[r²SCAN+U] LiCoVF7 (P-1): volume per atom = 11 A^3/atom
[r²SCAN+D4] (C5H10PN)(CH2PN) (P1): volume per atom = 11 A^3/atom